Formula  Space group  Case  measured  Method  Remark  Result
AlGaAs2  P1  -  -  PET-MAD-S 1.6 (machine-learned potential)  -  volume 22.9 Å³/atom
Al3As2Sb  No. 156  (10-10)-plane biaxial strain: +1.5%  -  r2SCAN+rVV10  -  computed band gap 0.81 eV
LiBaGaF6  No. 149  -  -  DFT (PBEsol)  doubtful: it includes the strain energy of another functional's geometry  formation energy -3.17 eV/atom
rock-salt CdTe  Fm-3m  -  CdTe (F-43m): formation enthalpy = -92.5 kJ/mol, or -0.479 eV/atom (single crystal, 298 K)  optB86b-vdW  doubtful: it includes the strain energy of another functional's geometry  formation energy -0.26 eV/atom